Computed values

Calculations on one NH3 molecule in hydrogenated amorphous carbon (a-C:H, 36 at.% H, C₉₆H₅₄ cell) with PBE0-D3(BJ) on r2SCAN+rVV10 geometries (remark: not checked against measurements; the glass is a bond-switching model; for the intact gas, which may also react with the glass) yield an activation energy for permeation, from the gas phase to the top of the easiest path through the glass (median of 5 cells) of 1.51 eV and a median of E_TS − E_min for diffusion over 5 cells (TS: highest point of the easiest path through the glass, min: lowest-energy site) of 1.78 eV.
With r2SCAN on r2SCAN+rVV10 geometries, we obtain for one NH3 molecule in amorphous SiBCN with 8% H (modelled as Si28B24N54C8H10) (remark: not checked against measurements; the glass is a bond-switching model; for the intact gas, which may also react with the glass; in some cells the gas only turns or shifts at the saddle, or the barrier is only a lower bound for its path, or a lower path may be missing, or counted from a lower form of the glass) an activation energy for permeation, from the gas phase to the top of the easiest path through the glass (median of 5 cells) of 0.87 eV and a median of E_TS − E_min for diffusion over 5 cells (TS: highest point of the easiest path through the glass, min: lowest-energy site) of 2.63 eV.
Calculations on one NH3 molecule in densified amorphous SiO2 (at one cell's bottleneck, in a ring of 6 Si and 6 O atoms, centred 2.05 Å from the nearest atom of the undisturbed glass, closest contact H to O 1.70 Å) with rev-vdW-DF2 on r2SCAN+rVV10 geometries (remark: not checked against measurements; the glass is a bond-switching model; a lower path may be missing) yield a permeation activation energy E_P (maximum along the most favorable pathway through the glass, measured from the free gas) of 1.76 eV and a migration energy E_m (deepest site to the peak of the lowest-barrier path across the glass) of 2.20 eV.
With r2SCAN+rVV10, we obtain for one Ar atom in a-SiCN:H with 21 at.% H (modeled as Si₄₆N₃₂C₂₆H₂₈) (migration bottleneck in a single cell, within a ring of 6 Si, 3 C and 3 N, nearest atom of the unperturbed glass 0.64 Å from the center, Ar–H the shortest contact at 2.30 Å) (remark: not checked against measurements; the glass is a bond-switching model; bonds of the glass change) a permeation activation energy E_P (maximum along the most favorable pathway through the glass, measured from the free gas) of 4.32 eV, a migration energy E_m (deepest site to the peak of the lowest-barrier path across the glass) of 4.58 eV and a ΔE_ZPE for the barrier to permeation of 0.04 eV.